Calculated properties

orthorhombic Al₂BaMgSi (space group Imm2) was studied in PET-OMAD-S (machine-learned potential), where its polycrystalline shear modulus in the Voigt-Reuss-Hill approximation equals 32.84 GPa, its E_Hill equals 80.60 GPa, its Poisson's ratio from the Hill-averaged bulk and shear moduli equals 0.227, its longitudinal acoustic velocity (polycrystalline average) equals 5.147 km s⁻¹, its vt (polycrystal) equals 3.058 km s⁻¹ and its θD^el equals 354.3 K.

rhombohedral ordered Sr₀.₃₇₅Ca₀.₆₂₅ (space group R3̄m) was studied in MACE-MPA-0 (machine-learned potential), where its polycrystalline shear modulus in the Voigt-Reuss-Hill approximation equals 5.06 GPa, its E_Hill equals 13.65 GPa, its elastic tensor component C11 equals 29.09 GPa, its elastic tensor component C12 equals 9.98 GPa, its elastic tensor component C13 equals 6.02 GPa and its elastic tensor component C33 equals 33.01 GPa.

Within PET-OMAD-S (machine-learned potential), YGa5Al (space group P4/mmm) is found to have a polycrystalline shear modulus in the Voigt-Reuss-Hill approximation of 19.91 GPa, an E_Hill of 54.15 GPa, an elastic tensor component C11 of 100.3 GPa, an elastic tensor component C12 of 34.19 GPa, an elastic tensor component C13 of 52.42 GPa and an elastic tensor component C33 of 105.0 GPa.

tetragonal CoNi₂PtSi₂ (space group P4mm) was studied in PET-OMat-S (machine-learned potential), where its polycrystalline shear modulus in the Voigt-Reuss-Hill approximation equals 69.45 GPa, its E_Hill equals 186.8 GPa, its elastic tensor component C11 equals 250.8 GPa, its elastic tensor component C12 equals 177.2 GPa, its elastic tensor component C13 equals 148.7 GPa and its elastic tensor component C33 equals 371.9 GPa.

triclinic Ag₄In₄SeTe₇ (space group P1) was studied in MACE-MPA-0 (machine-learned potential), where its polycrystalline shear modulus in the Voigt-Reuss-Hill approximation equals 10.13 GPa, its E_Hill equals 27.61 GPa, its maximum phonon frequency at Γ (simulation cell) equals 185.6 cm-1, its AgInTe₂–AgInSe₂ mixing energy (P21 endmembers as reference) equals 0.105 meV/atom, its Poisson's ratio from the Hill-averaged bulk and shear moduli equals 0.363 and its longitudinal acoustic velocity (polycrystalline average) equals 2.898 km s⁻¹.

orthorhombic Cu₂SeSnTe₂ (space group Cmc2₁) was studied in PET-OMAD-S (machine-learned potential), where its polycrystalline shear modulus in the Voigt-Reuss-Hill approximation equals 16.76 GPa, its E_Hill equals 45.59 GPa, its maximum phonon frequency at Γ (simulation cell) equals 199.5 cm-1, its Poisson's ratio from the Hill-averaged bulk and shear moduli equals 0.360, its longitudinal acoustic velocity (polycrystalline average) equals 3.543 km s⁻¹ and its vt (polycrystal) equals 1.658 km s⁻¹.

monoclinic Ga₂Ge₂Y₃ (space group C2/m) was studied in PET-OMat-S (machine-learned potential), where its polycrystalline shear modulus in the Voigt-Reuss-Hill approximation equals 47.17 GPa, its E_Hill equals 116.3 GPa, its Poisson's ratio from the Hill-averaged bulk and shear moduli equals 0.232, its longitudinal acoustic velocity (polycrystalline average) equals 4.811 km s⁻¹, its vt (polycrystal) equals 2.841 km s⁻¹ and its θD^el equals 332.5 K.

rhombohedral Al₃In₅Pt₆Si (space group R3) was studied in MACE-MPA-0 (machine-learned potential), where its polycrystalline shear modulus in the Voigt-Reuss-Hill approximation equals 29.20 GPa, its E_Hill equals 80.29 GPa, its maximum phonon frequency at Γ (simulation cell) equals 292.2 cm-1, its Pt₆In₈Si–Pt₆Al₈Si mixing energy (R3̄ endmembers as reference) equals 71.19 meV/atom, its Poisson's ratio from the Hill-averaged bulk and shear moduli equals 0.375 and its longitudinal acoustic velocity (polycrystalline average) equals 3.642 km s⁻¹.

triclinic Ag₃AuTa₈ (space group P1) was studied in PET-OMat-S (machine-learned potential), where its polycrystalline shear modulus in the Voigt-Reuss-Hill approximation equals 48.92 GPa, its E_Hill equals 132.4 GPa, its maximum phonon frequency at Γ (simulation cell) equals 171.8 cm-1, its Ta₂Au–Ta₂Ag mixing energy (C2/m endmembers as reference) equals -2.101 meV/atom, its Poisson's ratio from the Hill-averaged bulk and shear moduli equals 0.354 and its longitudinal acoustic velocity (polycrystalline average) equals 3.797 km s⁻¹.

Within PET-OMat-S (machine-learned potential), monoclinic CoSiTi (space group P2₁/m) is found to have a polycrystalline shear modulus in the Voigt-Reuss-Hill approximation of 89.00 GPa, an E_Hill of 228.4 GPa, a Poisson's ratio from the Hill-averaged bulk and shear moduli of 0.283, a longitudinal acoustic velocity (polycrystalline average) of 7.167 km s⁻¹, a vt (polycrystal) of 3.942 km s⁻¹ and a θD^el of 555.9 K.

monoclinic AsO₁₂Sb₃Zn₆ (space group Pc) was studied in SevenNet-0+D3(BJ) (machine-learned potential), where its polycrystalline shear modulus in the Voigt-Reuss-Hill approximation equals 14.99 GPa, its E_Hill equals 36.90 GPa, its maximum phonon frequency at Γ (simulation cell) equals 715.2 cm-1, its Zn₃As₂O₆–Zn₃Sb₂O₆ mixing energy (P21/c endmembers as reference) equals 2.766 meV/atom, its Poisson's ratio from the Hill-averaged bulk and shear moduli equals 0.231 and its longitudinal acoustic velocity (polycrystalline average) equals 2.934 km s⁻¹.

rhombohedral PdPt₃Se₈ (space group R3̄) was studied in MACE-MPA-0 (machine-learned potential), where its polycrystalline shear modulus in the Voigt-Reuss-Hill approximation equals 29.14 GPa, its E_Hill equals 78.77 GPa, its elastic tensor component C11 equals 123.5 GPa, its elastic tensor component C12 equals 69.47 GPa, its elastic tensor component C13 equals 70.24 GPa and its elastic tensor component C33 equals 128.6 GPa.